Task: estimate the CCSD(T)//ωB97X-D3(BJ) result for the gas-phase dissociative ionization e⁻ + Sc(NH2)2 → Sc(NH2)⁺ + NH2 + 2 e⁻ (remark: not checked against measurements).
Answer: thermochemical threshold at 0 K 10.33 eV

Q: What does transition-state theory on ωB97M(2)//PBE0-D3(BJ) give for the gas-phase reaction V(NEtMe)4 + HF → VF(NEtMe)3 + HNEtMe (remark: not checked against measurements; the reactants first form a complex; the barrier from the reactants' complex may be much higher)?
A: The log10 of the pseudo-first-order rate coefficient (s⁻¹) at 200 °C under 100 Pa of the co-reactant is 5.2, the log10 of the pseudo-first-order rate coefficient (s⁻¹) at 300 °C under 100 Pa of the co-reactant is 4.6 and the log10 of the pseudo-first-order rate coefficient (s⁻¹) at 400 °C under 100 Pa of the co-reactant is 4.2.

Task: estimate the r2SCAN+rVV10//rev-vdW-DF2 result for bond scission in SiCl2OH* yielding SiClOH* + Cl* on hexagonal MoSi2(10-11) terminated by Si atoms (remark: the same calculation in rev-vdW-DF2 missed its lab check).
Answer: activation barrier relative to the adsorbed reactant 0.50 eV

Q: What does PBE0-D3(BJ)//ωB97X-D3(BJ) give for the gas-phase dissociative ionization e⁻ + ZnHEt → ZnEt + H⁺ + 2 e⁻ (remark: not checked against measurements)?
A: The thermochemical threshold at 0 K is 16.79 eV.

Task: estimate the DD-PBE0 result for O at an interstitial site in amorphous In-Zn oxide (In:Zn = 5:1 at. ratio) (at a site where it rests at charge 0 as a peroxide ion, with O bonded to Zn at 2.05 Å, In at 2.30 Å, In at 2.37 Å, and O bonded to In at 2.12 Å, In at 2.23 Å, In at 2.39 Å) (remark: a learned potential made the glass; not checked against measurements, and a related check on crystals missed; a single hole may be bound too weakly; one site in one model; includes a lasting rearrangement of the glass).
Answer: correlation energy U including structural relaxation 0.63 eV

Task: estimate the r2SCAN with HSE06 band edges result for As at the Ga position (As(Ga)) in GaAl7N8 (Cm) (ordered compound, μ_i set to the pure elements) (remark: not checked against measurements).
Answer: defect formation energy at mid-gap 3.52 eV and most stable charge state with the Fermi level at midgap 2 e

Q: What does r2SCAN + Boltzmann transport give for the (110) face of face-centered cubic copper with 0.25 monolayer of copper adsorbed at random lattice positions (average of 2 samples, 108 Å² surface supercell) (remark: this method missed its lab check)?
A: The complement of the specularity parameter, 1 - p (0 for specular scattering) is 0.282, the ⟨Δρ·d⟩ per surface, average over current directions, thick film is 3.71 μΩ cm nm, the thickness-normalized surface resistivity contribution, Δρ·t per surface, thick film, [1-10] current direction is 3.13 μΩ cm nm and the thickness-normalized surface resistivity contribution, Δρ·t per surface, thick film, [001] current direction is 4.29 μΩ cm nm.

Task: estimate the DFT-r2SCAN result for Si-substituted HfO2 with the tetragonal P42/nmc structure and an Si cation fraction of 6.25% (in-plane cell vectors of the polar phase's (001) plane scaled by -2% biaxial strain, own orientation of lowest energy, one special quasi-random Hf30Si2O64 cell) (remark: the same calculation in r2SCAN+rVV10 missed its lab check; the tetragonal cell is distorted, and is tetragonal only on average).
Answer: one third of the trace of the static dielectric tensor at fixed strain 24.5, static relative permittivity perpendicular to the film (constant strain, fourfold axis normal to the film) 19.2, lowest principal static dielectric constant at constant strain 18.6, middle principal static relative permittivity at fixed strain 21.1 and largest principal low-frequency dielectric constant, clamped (fixed strain) 33.8

Task: estimate the r2SCAN + T-matrix and Boltzmann transport result for Zn on Al's site in wurtzite AlN (P63mc) (charge -1, no free-carrier scattering, 1e20 defects/cm³, averaged over directions) (remark: this method missed its lab check on dopants that give free carriers).
Answer: lattice thermal conductivity κ_L at 300 K in the mass-only approximation for defect scattering 203 W/(m K)

Q: What does DFT-PBEsol give for pseudomorphic Hf on clean TiN(100) (remark: the same calculation in r2SCAN+rVV10 missed its lab check on wetting)?
A: The wetting energy per atom for monolayer 1 (relative to unstrained bulk metal, negative if wetting is favorable) is 0.16 eV, the energy change per atom on transferring metal from its unstrained bulk to monolayer 2 is -0.01 eV, the energy change per atom on transferring metal from its unstrained bulk to monolayer 3 is 0.06 eV, the change in surface energy on adding the first monolayer, relative to the bulk metal is 0.29 J/m2 and the mean adatom binding energy in the first ML, gas-phase atom reference (positive = bound) is 6.90 eV.

Task: estimate the RPBE//rev-vdW-DF2 result for the reaction CHOH* → COH* + H* on Co/Si-terminated CoSi2(110) (remark: not checked against measurements).
Answer: surface reaction energy ΔE, each adsorbate in its own cell 0.47 eV

Q: What does r2SCAN-D4/SMD//B3LYP-D4 give for the aqueous cleavage of the Si-Ge bond of SiH2(GeH3)-GeH3 (a cluster model of SiGe) by water (helped by F⁻) (3 further explicit waters, etchant at 1 mol/L, direct path with no adduct) (remark: this method missed its lab check; ωB97M-V's barriers for Ge and SiGe are far above those from measured etch rates)?
A: The Gibbs energy of activation at 25 °C taken as the largest increase from the reactants or any preceding minimum is 92.2 kJ mol⁻¹ and the lg(k/s⁻¹) per bond from Eyring theory at 25 °C and c(etchant) = 1 mol/L is -3.4.

Q: What does RPBE//r2SCAN+rVV10 give for the reaction O-H* + SiH(NMe2)3 → O-Si(NMe2)3* + H2 (first ligand exchange) on SiO2(101) surface (α-cristobalite) bearing 4.9 OH/nm² as single silanols (surface cell area 1.63 nm²) (remark: not checked against measurements)?
A: The adsorption energy before reaction, E(adsorbed) − E(separated) is 0.31 eV, the reaction energy with both reactants and products at infinite separation is -0.55 eV, the E_rxn with the gaseous product still adsorbed, relative to the separated reactants is -0.55 eV and the desorption energy E_des (gaseous product) is 0.00 eV.

Q: What does HISS give for a complex of H at an interstitial site and C at an interstitial site (H(i)–C(i)) in diamond cubic elemental silicon (net magnetization 1 μB (q = 0), 0 μB (q = -1)) (remark: such values missed their lab check)?
A: The emission linewidth at 0 K for hole capture by the -1 charge state is 0.17 eV.

Q: What does DFT-HSE06 give for polar orthorhombic (Pca21) ZrO2 with Se on 6.25% of the anion sites (stress-free, Zr32O60Se4 cell) (remark: not checked against measurements)?
A: The unit-cell edge length a is 5.342 angstrom, the b-axis length is 5.133 angstrom and the cell parameter c is 5.190 angstrom.

Q: What does transition-state theory on CCSD(T)//PBE0-D3(BJ) with Lindemann falloff give for the gas-phase reaction Ti(N(CH3)2)4 → Ti(CH3NCH2)(N(CH3)2)2 + HN(CH3)2 (remark: the same calculation in ωB97M-V missed its lab check on main-group rates; the saddle lies below the separated products)?
A: The log10 of the rate constant in s⁻¹ at 300 °C in 100 Pa of N2 is -0.7.

Q: What does r2SCAN + T-matrix and Boltzmann transport give for V on Ge's site in zinc-blende GeSi (F-43m) (ordered model, charge -1, 2 unpaired electrons, no free-carrier scattering, 1e20 defects/cm³) (remark: this method missed its lab check on dopants that give free carriers; leaves out scattering by the defect's spin or reorientation; the real, disordered material conducts heat much less well)?
A: The reduction in lattice thermal conductivity at 300 K is 57 % and the added lattice thermal resistivity Δ(1/κ_L) at 300 K is 11 m K/kW.

Task: estimate the ωB97X-D3(BJ) result for gaseous pyridazine⁻ (doublet, anion of: pyridazine) (remark: more diffuse functions might bind the anion more; the ion is at best metastable).
Answer: shortest C–H bond distance 1.085 angstrom, largest bond distance r(C–H) 1.093 angstrom, shortest carbon–carbon bond length 1.384 angstrom, d_max(C–C bond) 1.437 angstrom, bond length between C and N 1.333 angstrom and r(N-N) 1.405 angstrom

Q: What does transition-state theory with Eckart tunneling on ωB97M-V//ωB97X-D3(BJ) give for the gas-phase ligand exchange Ru(CH3)Cp(CO)2 + BH3 → RuHCp(CO)2 + BH2CH3 (remark: not checked against measurements)?
A: The log₁₀ of the rate coefficient in cm³ molecule⁻¹ s⁻¹ at 100 °C in the high-pressure limit is -24.6, the log₁₀ of the rate coefficient in cm³ molecule⁻¹ s⁻¹ at 200 °C in the high-pressure limit is -22.2, the log₁₀ of the rate coefficient in cm³ molecule⁻¹ s⁻¹ at 300 °C in the high-pressure limit is -20.7 and the log₁₀ of the rate coefficient in cm³ molecule⁻¹ s⁻¹ at 400 °C in the high-pressure limit is -19.5.

Task: estimate the HSE06 on r2SCAN geometries result for an In atom (bonded to 5 O; 3.14 Å from the defect) at an O vacancy holding one H (charge -1; as H on metal; the missing O was bonded to 1 In, 1 Ga and 1 Zn; nearest metals In at 2.2 Å, In at 2.6 Å, Ga at 3.3 Å, Zn at 3.6 Å and Ga at 3.8 Å) in a-InGaZnO (In:Ga:Zn = 2:1:1) (remark: such values missed their lab check, which had only other elements; a learned potential made the glass; it may ionize in a larger cell; metals trap two of the electrons, and in HSE06 such forms are almost never as stable as charge +1; includes a lasting rearrangement of the glass).
Answer: C_Q(¹¹⁵In) 321 MHz

Q: What does DFT-HSE06 give for N_2O≡Si dangling bond near the Si(001)/Si2N2O interface (3.5 Å into the amorphous Si2N2O from interface 1, total charge 0, reaction: Si-H + H2O → Si-OH + H2) (remark: one path at one site in one model; not checked against measurements)?
A: The barrier for the forward reaction is 1.71 eV, the E_TS − E_FS is 1.79 eV and the energy change of the reaction (products minus reactants) is -0.08 eV.

Task: estimate the DD-RSH-CAM result for Ar at an interstitial site (Ar(i)) in anatase titanium(IV) oxide (I41/amd) (remark: the carriers may be the host's own; a lower state may be missing; the guest may have taken a host atom's site; this method missed its lab check).
Answer: trap level E_t − E_v (2+/0) 2.79 eV and trap depth E_c − E_t (2+/0) 1.87 eV

Task: estimate the r2SCAN+rVV10 result for lone cobalt atom on a free-standing one-layer h-BN membrane with a 21.8° pentagon/heptagon tilt grain boundary of the N-N bonded type (adsorbed from above, 96-atom sheet supercell) (remark: the cell has a second, opposite boundary).
Answer: highest occupied level relative to vacuum on the atom side -3.94 eV and LUMO energy relative to the vacuum level on the atom's side -2.29 eV

Q: What does DFT-r2SCAN give for an O atom (bonded to 1 In and 2 Ga; 2.42 Å from the defect) at an O vacancy (charge +2; the missing O was bonded to 2 In and 1 Zn; nearest metals Zn at 2.1 Å, In at 2.2 Å, In at 2.4 Å, Ga at 3.1 Å and Ga at 3.4 Å) in amorphous InGaZnO4 (a-InGaZnO4) (remark: not checked against measurements; a learned potential made the glass; without the cell's charged background, about 0.2 eV higher per unit of positive charge; with the core hole its sign may differ)?
A: The ΔE_B(O 1s, initial state) with respect to the pristine-film O average is 0.16 eV and the O 1s binding energy shift without final-state effects, relative to the same atom in the absence of the defect is 0.43 eV.